Calculated properties

Task: estimate the ωB97M-V/SMD//B3LYP-D4 result for the GeH3-H + H2SO5 reaction (Ge–H oxidation, aqueous) (3 more explicit waters, c(etchant) = 1 mol/L, etchant preassembled, oxidation in one step) (remark: this method missed its lab check).
Answer: electronic energy of the reactant complex relative to the separated reactants -14.7 kJ/mol and electronic energy of the product complex relative to the separated reactants -420.1 kJ/mol

Q: What does LAK on r2SCAN geometries give for a Zn atom (bonded to 4 O; 2.70 Å from the defect) at interstitial H (charge -1; as H on metal; nearest metals Ga at 1.6 Å, In at 2.3 Å, Zn at 2.7 Å, In at 2.8 Å and In at 3.3 Å) in amorphous InGaZnO_x (In/Ga/Zn molar ratio 3/2/1) (remark: such values missed their lab check; a learned potential made the glass; usually not the lowest form at this charge)?
A: The quadrupole coupling C_Q of ⁶⁷Zn is 26.5 MHz.

Task: estimate the r2SCAN+rVV10 result for a Se vacancy with added 2 H near the interface of amorphous Al2O3 on monolayer WSe2 (within 1L WSe2, 1.6 Å away from interface no. 1) (remark: one site in one model; this method missed its lab check).
Answer: O-H bond length (charge state +1) 0.998 Å, harmonic O-H stretch wavenumber (charge state +1) 3084 cm-1, anharmonic O-H stretch wavenumber (charge state +1) 2717 cm-1, harmonic O-D stretch wavenumber (charge state +1) 2245 cm-1 and anharmonic O-D stretch wavenumber (charge state +1) 2055 cm-1

Task: estimate the LC-ωPBE-D3(BJ)/SMD//B3LYP-D4 result for the aqueous cleavage of the Si-Cl bond of Si(SiH3)3-Cl (a cluster model of silicon after a halogen's etch) by H3PO4 (3 further explicit waters, etchant at 1 mol/L, associative path) (remark: this method missed its lab check; the change with temperature is unreliable; rough, as its top isn't a saddle).
Answer: log10 of the Eyring rate per bond in s⁻¹ (80 °C, 1 mol/L of etchant) 3.2 and log10 of the Eyring rate per bond in s⁻¹ (160 °C, 1 mol/L of etchant) 3.0